{"compound": "HfSiO4", "space_group": "I41/amd", "system": "vacancy of Hf next to a vacancy of O, charge 0, atom: O with 1 O at 1.49 Å, 1 Si at 1.71 Å and 1 Hf at 2.37 Å, 2.3 Å from the defect", "method": "r²SCAN ΔSCF", "remark": "such values missed their lab check; less sure, as charge may have moved towards the hole", "O 1s BE shift vs. pristine crystal [eV]": 2.17, "final-state relaxation contribution to the O 1s BE shift from the perfect-lattice value [eV]": -0.28}
{"compound": "amorphous In-Ga-O with In:Ga = 1:2", "system": "random atom, in the absence of defects", "method": "HSE06 ΔSCF on r²SCAN geometries", "remark": "not checked against measurements; a learned potential made the glass", "O 1s XPS binding energy shift from the oxygen average of the defect-free film, mean of the 8 sites coordinated to 2 In and 2 Ga [eV]": 0.03, "O 1s XPS binding energy shift from the oxygen average of the defect-free film, mean of the 4 sites coordinated to 3 In and 1 Ga [eV]": -0.15, "O 1s XPS binding energy shift from the oxygen average of the defect-free film, mean of the 21 sites coordinated to 1 In and 2 Ga [eV]": -0.06}
{"compound": "non-crystalline In–Ga–Zn oxide with [In]:[Ga]:[Zn] = 1:2:1", "system": "O atom (neighbours Ga at 1.94 Å (which has 5 O), Ga at 1.98 Å (5 O), Zn at 1.99 Å (4 O), Zn at 2.48 Å (4 O); 2.53 Å from the defect) at an O vacancy (charge 0; the missing O was bonded to 1 In and 2 Zn; nearest metals Zn at 1.6 Å, In at 1.6 Å, Zn at 1.9 Å, Ga at 3.4 Å and Ga at 3.6 Å)", "method": "r²SCAN ΔSCF", "remark": "not checked against measurements; a learned potential made the glass", "EB(O 1s) − ⟨EB(O 1s, defect-free film)⟩ [eV]": -0.25}
{"compound": "amorphous In-Ga-Zn oxide (In:Ga:Zn = 3:2:1)", "system": "O atom (neighbours In at 2.07 Å (which has 5 O), In at 2.16 Å (5 O), In at 2.17 Å (5 O), In at 2.30 Å (5 O)), defect-free, quenched sample 6", "method": "r²SCAN ΔSCF", "remark": "not checked against measurements; a learned potential made the glass", "EB(O 1s) − ⟨EB(O 1s, defect-free film)⟩ [eV]": 0.09}
{"compound": "(111) surface of TiN with a full NH overlayer where the next nitrogen layer would lie", "system": "O atom (bonded to C and Hf; accepting an H bond from N; one of 4 alike) of intact adsorbed Hf(OMe)4, adsorbed at an areal density of 1.08/nm²", "method": "RPBE ΔSCF on r²SCAN+rVV10 geometries", "remark": "not checked against measurements; an idealized termination; the hole is probably overscreened in this small cell", "core-level O 1s binding-energy shift (relative to O bonded to C and Hf in gaseous Hf(OMe)4, after adding the adsorbate-free surface's work function) [eV]": -3.80}
{"compound": "monoclinic HfO2(-111) hydroxylated to 2.3 bridged and 2.3 terminal OH groups/nm²", "system": "O atom (in C6H19N3OTa; bonded to H and Ta, and to Hf of the surface; donating an H bond to O) of the adsorbed product of the step O-Ta(NMe2)4* + H2O → O-Ta(NMe2)3(OH)* + HNMe2 (earlier: Ta(NMe2)5 binds at O-H and loses NMe2 as HNMe2), adsorbed at an areal density of 0.76/nm²", "method": "HSE06 ΔSCF on r²SCAN+rVV10 geometries", "remark": "not checked against measurements; the product may have lower forms", "O 1s BE shift from O with 2 bonded H neighbors in H2O vapor [eV]": -3.43}
{"compound": "amorphous In-Zn oxide (In:Zn = 1:2)", "system": "O atom (neighbours Zn at 1.98 Å (which has 4 O), Zn at 2.00 Å (5 O), In at 2.21 Å (6 O), In at 2.36 Å (6 O)), defect-free, quenched sample 7", "method": "HSE06 ΔSCF on r²SCAN geometries", "remark": "not checked against measurements; a learned potential made the glass", "EB(O 1s) − ⟨EB(O 1s, defect-free film)⟩ [eV]": -0.06}
{"compound": "amorphous In-Ga-O with In:Ga = 1:1", "system": "O atom (neighbours Ga at 1.85 Å (which has 5 O), Ga at 1.90 Å (6 O), Ga at 1.95 Å (5 O); 3.39 Å from the defect) at an O vacancy holding one H (charge +1; as H on metal; the missing O was bonded to 1 In and 2 Ga; nearest metals Ga at 1.9 Å, In at 2.3 Å, Ga at 2.8 Å, In at 3.5 Å and In at 3.6 Å)", "method": "r²SCAN ΔSCF", "remark": "not checked against measurements; a learned potential made the glass; without the cell's charged background, about 0.2 eV higher per unit of positive charge", "EB(O 1s) − ⟨EB(O 1s, defect-free film)⟩ [eV]": -0.56}
{"compound": "amorphous In-Ga-Zn oxide (In:Ga:Zn = 1:1:4)", "system": "O atom (of those within 4 Å) whose 1s level changes most at an O vacancy (charge 0)", "method": "r²SCAN ΔSCF", "remark": "not checked against measurements; a learned potential made the glass; some sites may ionize in a larger cell; some sites include a lasting rearrangement of the glass", "mean O 1s core-level binding-energy shift over 25 sites (relative to the O mean in the defect-free film) [eV]": 0.01, "minimum ΔEB(O 1s) over 25 sites, referenced to the mean for O in the defect-free film [eV]": -0.61, "highest of 25 site-resolved oxygen 1s binding-energy shifts, with the oxygen mean in the defect-free film taken as zero [eV]": 0.70, "intersite spread in the chemical shift of the O 1s photoelectron binding energy (1σ, 25 sites) [eV]": 0.35, "O 1s XPS binding energy shift from the oxygen average of the defect-free film, mean of the 5 sites coordinated to 1 Ga and 3 Zn [eV]": 0.14, "O 1s XPS binding energy shift from the oxygen average of the defect-free film, mean of the 3 sites coordinated to 2 In and 2 Zn [eV]": 0.25}
{"compound": "β-Ga2O3", "space_group": "C2/m, monoclinic", "system": "complex formed by a vacant gallium site and a substitutional zirconium impurity at the gallium site, charge -2, on the Ga site with 4 O at 1.84 to 1.87 Å, atom: O with 3 Ga at 1.89 to 1.94 Å, 2.0 Å from the defect", "method": "r²SCAN ΔSCF", "remark": "such values missed their lab check", "oxygen 1s core-electron binding energy minus its value at the same site in the defect-free lattice [eV]": -1.88, "ΔEB(O 1s) relative to the perfect-crystal O site average [eV]": -1.78, "initial-state component of the oxygen 1s XPS chemical shift, referenced to the same crystallographic site in the defect-free host [eV]": -1.95, "ΔEB(O 1s) due to final-state effects (vs. the same site in the pristine host) [eV]": 0.07}
{"compound": "bilayer of a-HfO2 on top of a-InGaZnO4", "system": "O atom (bonded to 1 H at 0.97 Å and 2 Hf at 2.09 to 2.22 Å; bonded to the added H; 6.0 Å into the amorphous HfO2 from the interface) at an O vacancy with added 2 H (charge +4; 5.3 Å into the amorphous HfO2 from the interface) in a stack", "method": "PBEsol ΔSCF on HSE06 geometries", "remark": "atoms' shifts narrowly missed their lab check; one small model of the interface; includes a wider rearrangement of the stack; the passivant doesn't stay bonded at the defect", "O 1s core-level shift (CLS) referenced to the same atom in the defect-free cell [eV]": 2.07, "O 1s ΔBE, initial-state part (with defect minus without, same atom) [eV]": 1.35, "contribution of final-state screening to the oxygen 1s XPS shift compared with the same atom without the defect [eV]": 0.72}
{"compound": "clean, distorted cubic TaN(100) surface", "system": "O atom (in OS; bonded to S, and to Ta of the surface) of reacted SOCl2 (split into OS (on Ta) and 2 × Cl (on Ta)), adsorbed at an areal density of 0.65/nm²", "method": "RPBE ΔSCF on r²SCAN+rVV10 geometries", "remark": "not checked against measurements; the thin slab distorts; the surface is metastable, as it has a lower form; the slab is probably too thin, so it may be 0.4 eV off; other products may be lower", "O 1s binding energy shift relative to O bonded to S in gas-phase SOCl2 (work function of the adsorbate-free surface added) [eV]": -5.07}
{"compound": "rhombohedral perovskite AlLaO3", "system": "complex formed by a vacant oxygen site and a substitutional strontium impurity at the lanthanum site, charge +1, atom: O with 2 Al at 1.86 to 1.95 Å, 3 La at 2.65 to 2.70 Å and 1 Sr at 2.78 Å, 2.6 Å from the defect", "method": "HSE06 ΔSCF on r²SCAN geometries", "remark": "such values missed their lab check", "O 1s BE shift vs. pristine crystal [eV]": 0.28}
{"compound": "a-Al2O3/bixbyite In2O3(001)", "system": "O atom (bonded to 1 Fe at 2.07 Å and 3 In at 2.16 to 2.20 Å; bonded to the added Fe; 5.1 Å into the bixbyite In2O3 from the interface) at Fe on In's site with added H (charge +1; spin moment 5 μB; 3.8 Å into the bixbyite In2O3 from the interface) in a stack", "method": "HSE06 ΔSCF", "remark": "atoms' shifts narrowly missed their lab check; one small model of the interface; the mean of any spin-split line", "core-level O 1s binding-energy shift (relative to the mean line inside the bixbyite In2O3 without the defect) [eV]": 0.54}
{"compound": "GeO2 on (001)-oriented Ge", "system": "O atom (bonded to 1 H at 1.01 Å and 2 Ge at 1.89 to 1.98 Å; bonded to the added H; 0.6 Å into the amorphous GeO2 from the interface) at interstitial H (charge +1; 1.0 Å into the amorphous GeO2 from the interface) in a stack", "method": "PBEsol ΔSCF on HSE06 geometries", "remark": "atoms' shifts narrowly missed their lab check; one small model of the interface", "core-level shift (CLS) of O 1s from its mean binding energy inside the pristine (defect-free) amorphous GeO2 [eV]": 1.34, "initial-state component of the O 1s binding-energy shift, referenced to the average peak position inside the pristine a-GeO2 [eV]": 1.78, "O 1s final-state shift, referenced to the mean peak position in the interior of the pristine amorphous GeO2 [eV]": -0.44}
{"compound": "Al2O3/cation-terminated In0.5Ga0.5As(001)", "system": "O atom (bonded to 3 Al at 1.75 to 1.87 Å; 2.9 Å from the defect's centre; 2.8 Å into the amorphous Al2O3 from the interface) at an O vacancy (charge +2; 0.8 Å into the amorphous Al2O3 from the interface) in a stack", "method": "r²SCAN ΔSCF on HSE06 geometries", "remark": "atoms' shifts narrowly missed their lab check; one small model of the interface; the alloy is an ordered stand-in; atoms move off their sites", "O 1s core-level shift (CLS) referenced to the same atom in the defect-free cell [eV]": 0.98}
{"compound": "amorphous InGaZnO4", "system": "O atom (neighbours Zn at 1.89 Å (which has 4 O), Zn at 1.94 Å (3 O), In at 2.05 Å (4 O), Zn at 2.33 Å (5 O); 3.89 Å from the defect) at an O vacancy with one H 2.7 Å away (charge -1; as H on metal; the missing O was bonded to 1 In and 3 Zn; the metals nearest to the vacant site are In at 1.4 Å, Zn at 2.2 Å, Zn at 2.4 Å, Zn at 3.0 Å and In at 3.2 Å)", "method": "HSE06 ΔSCF on r²SCAN geometries", "remark": "not checked against measurements; a learned potential made the glass; metals trap two of the electrons, and in HSE06 such forms are almost never as stable as charge +1; includes a lasting rearrangement of the glass; without the cell's charged background, about 0.2 eV higher per unit of positive charge", "EB(O 1s) − ⟨EB(O 1s, defect-free film)⟩ [eV]": -0.84}
{"compound": "amorphous In-Zn oxide (In:Zn = 2:1)", "system": "O atom (neighbours Zn at 1.90 Å (which has 4 O), In at 2.07 Å (4 O), In at 2.10 Å (6 O); 3.11 Å from the defect) at an O vacancy holding two H (charge 0; as two H on metals; the missing O was bonded to 3 In and 1 Zn; nearest metals In at 2.0 Å, In at 2.1 Å, In at 2.4 Å, Zn at 2.7 Å and In at 3.3 Å)", "method": "HSE06 ΔSCF on r²SCAN geometries", "remark": "not checked against measurements; a learned potential made the glass", "EB(O 1s) − ⟨EB(O 1s, defect-free film)⟩ [eV]": -0.35}
{"compound": "amorphous Ga-Zn-O with Ga:Zn = 1:5", "system": "O atom (neighbours Zn at 1.91 Å (which has 4 O), Zn at 1.95 Å (4 O), Zn at 1.99 Å (4 O), Zn at 2.05 Å (4 O)), defect-free quenched configuration #7", "method": "LAK ΔSCF on r²SCAN geometries", "remark": "not checked against measurements; a learned potential made the glass", "EB(O 1s) − ⟨EB(O 1s, defect-free film)⟩ [eV]": 0.03}
{"compound": "hydroxylated hexagonal La2O3(0001), with 10.0 OH per nm²", "system": "surface O atom (bonded to H and 2 La, and to Al of the adsorbate; donating an H bond to O; 0.2 Å above the adsorbate-free surface's top heavy atom) beside the adsorbed product of the step O-AlEt2* + H2O → O-AlEt(OH)* + C2H6 (earlier: AlEt3 monomer binds at O-H and loses Et as C2H6), coverage 0.83 per nm²", "method": "HSE06 ΔSCF on r²SCAN+rVV10 geometries", "remark": "its lab check passed, but had no case like this; one of several forms of this termination; the surface is metastable, as it has a lower form; the substrate's O line converged slowly; the product may have lower forms; a little less sure, as it converged slowly", "O 1s core-level shift with respect to the substrate line [eV]": 3.26}
{"compound": "SiO2 on Si0.75Ge0.25(110) strained to Si", "system": "O atom (bonded to 2 Si at 1.61 to 1.62 Å with an angle of 153°; 2.5 Å from the defect's centre; 4.9 Å into the amorphous SiO2 from the other interface) at an O vacancy (charge 0; 5.5 Å into the amorphous SiO2 from the interface) in a stack", "method": "HSE06 ΔSCF", "remark": "atoms' shifts narrowly missed their lab check; one small model of the interface", "core-level shift (CLS) of O 1s from its mean binding energy inside the pristine (defect-free) amorphous SiO2 [eV]": -0.10}
{"compound": "amorphous Ga-Zn-O with Ga:Zn = 1:1", "system": "O atom (neighbours Ga at 1.83 Å (which has 4 O), Zn at 1.91 Å (4 O), Zn at 1.94 Å (3 O); 3.03 Å from the defect) at an O vacancy (charge 0; the missing O was bonded to 1 Ga and 2 Zn; nearest metals Ga at 1.5 Å, Zn at 1.6 Å, Zn at 1.8 Å, Zn at 2.9 Å and Zn at 3.8 Å)", "method": "HSE06 ΔSCF on r²SCAN geometries", "remark": "not checked against measurements; a learned potential made the glass", "EB(O 1s) − ⟨EB(O 1s, defect-free film)⟩ [eV]": -0.89}
{"compound": "hydroxylated α-Al2O3(0001) (15.3 bridging OH/nm²)", "system": "O atom (in a molecule with no bond to the surface; bonded to H and C; accepting an H bond from O, donating an H bond to O) of intact adsorbed 2,2,6,6-tetramethyl-3,5-heptanedione (enol), adsorbed at an areal density of 0.73/nm²", "method": "PBEsol ΔSCF on r²SCAN+rVV10 geometries", "remark": "not checked against measurements", "core-level O 1s binding-energy shift (relative to O bonded to H and C in gaseous Hthd) [eV]": -0.27}
{"compound": "HfSiO4 on (001)-oriented Si", "system": "O atom (bonded to 1 Si at 1.62 Å and 2 Hf at 2.21 to 2.30 Å; 2.2 Å from the defect's centre; 5.3 Å into the amorphous HfSiO4 from the interface) at an O vacancy (charge 0; 5.7 Å into the amorphous HfSiO4 from the interface) in a stack", "method": "r²SCAN ΔSCF on HSE06 geometries", "remark": "atoms' shifts narrowly missed their lab check; one small model of the interface", "core-level shift (CLS) of O 1s from its mean binding energy inside the pristine (defect-free) amorphous HfSiO4 [eV]": -0.58}